Simulation summary

AM05 gives Zr6AlGa2C3 (C2/m) (remark: doubtful: it includes the strain energy of another functional's geometry) an energy of mixing from Zr2GaC and Zr2AlC in the R-3m structure of 3.979 meV/atom.